First-principles data

gas-phase ion-pair formation e⁻ + Zr(MeCp)(OMe) → Zr(MeCp)⁺ + OCH3⁻ + e⁻ | B2GP-PLYP-D3(BJ)//ωB97X-D3(BJ) (remark: not checked against measurements) | thermochemical threshold energy at 0 K: 9.13 eV
otherwise H-covered Si(001)-2×1, with its top layer of Ge, band of the scissor of BH2 bonded to two Ge (one mode per cell) at the reacting site after the step B2H6(g) → BH3* + BH3(g) (at the two atoms of one dimer (bare Ge and bare Ge)), cell area 2.4 nm² | r2SCAN+rVV10 (remark: the product may have lower forms) | harmonic wavenumber: 1056 cm-1 | harmonic wavenumber with D in place of H: 787 cm-1
amorphous InGaZnO_x (In/Ga/Zn molar ratio 2/1/1), O atom (neighbours Zn at 2.00 Å (which has 3 O), In at 2.06 Å (5 O), In at 2.11 Å (5 O); 2.92 Å from the defect) at an O vacancy (charge 0; the missing O was bonded to 3 In and 1 Zn; nearest metals Zn at 1.8 Å, In at 1.9 Å, In at 2.1 Å, In at 2.2 Å and In at 3.6 Å) | r2SCAN with half a core hole (remark: such values missed their lab check; a learned potential made the glass; includes a lasting rearrangement of the glass) | shift of the onset of the O K-edge absorption (relative to the same atom without the defect): -1.35 eV | shift of the centroid of the O K-edge absorption (relative to the same atom without the defect): -0.18 eV
the gas-phase ion-pair formation e⁻ + Zr(NEt2) → Zr⁻ + NEt2⁺ (rearranged) + e⁻ | PBE0-D3(BJ)//ωB97X-D3(BJ) (remark: not checked against measurements; a ground state's spin is unsure; an atom's spin-orbit lowering may be too small) | thermochemical threshold energy at 0 K: 8.02 eV
ordered In0.75Al0.25As (space group No. 215), Sb-on-Al substitution, alloy with an ordered atomic arrangement | DD-RSH-CAM (remark: spin-orbit coupling matters here, and is left out) | transition level above valence band (+2/+1): 0.74 eV | transition level below conduction band (+2/+1): 0.41 eV | transition level above valence band (+1/0): 1.08 eV | transition level below conduction band (+1/0): 0.07 eV
bare ruthenium(0001), tetrakis(dimethylamido)hafnium adsorbed on a full inhibitor layer of C6H6 (bound by C6H6 → C6H6*; 2.5 per nm²), 1.57 nm² supercell | optB88-vdW//r2SCAN+rVV10 (remark: not checked against measurements) | molecular adsorption energy (negative if bound): -0.95 eV
hexagonal lanthanum oxide (space group No. 164), Si-on-O substitution, 2d site, first shell 4 × La + 3 × O, average neighbour distance 2.60 Å | DD-RSH-CAM | distance from the Si atom to its nearest neighbour, O (charge 0): 1.77 Å | displacement of the Si atom from the lattice site (charge 0): 1.21 Å | distance from the Si atom to its nearest neighbour, La (charge -2): 2.70 Å | displacement of the Si atom from the lattice site (charge -2): 0.41 Å
amorphous Al2O3 with 7.2 OH per nm², reaction MoF6 → MoF5* + F* at a full inhibitor layer of acetic acid (bound by AcOH + OH* → C2H3O2* + H2O; 5.4 per nm²), less one molecule per cell,, 1.11 nm² cell | rev-vdW-DF2//r2SCAN+rVV10 (remark: not checked against measurements; one patch of a glass that a learned potential made; the reference layer relaxed to a lower form; the slab has a lower form) | transition-state energy (relative to the separated reactants): 1.27 eV | activation barrier (from the adsorbed state): 1.63 eV | shift of the transition-state energy by the inhibitor (inhibited less uninhibited surface, each at its best site): 2.71 eV
reaction Rh(acac)2* → Rh(CH3C(O)CC(CH3)O)(acac)* + H* on Al/Rh-terminated RhAl(110), acac: acetylacetonate | rev-vdW-DF2 (remark: this method puts whole depositions too far uphill) | reaction energy (each species adsorbed separately): -0.35 eV
C + Ti system (two neutral atoms in free space), most stable electronic state found | scalar-relativistic r2SCAN | highest occupied orbital energy (1.4 Å apart): -3.72 eV
defect complex of an oxygen vacancy and an added sulfur atom near the a-SiO2/a-InGaZnO4 heterointerface (model 2), a-SiO2 side of interface 1, d = 0.4 Å | r2SCAN (remark: one site in one model; includes a wider rearrangement of the stack; the same calculation in HSE06 missed its lab check) | transition level above valence band of amorphous InGaZnO4 (+2/0): 0.24 eV
bare a-InGaZnO4 surface, C atom (bonded to O and Mo; one of 6 alike) of intact adsorbed Mo(CO)6, coverage 0.86 × 10¹⁴ cm⁻² | r2SCAN+rVV10 (remark: one small patch, and a learned potential made the glass) | bond length C-O: 1.14 Å | bond length C-Mo: 2.07 Å | height above the adsorbate-free surface's top heavy atom: 3.4 Å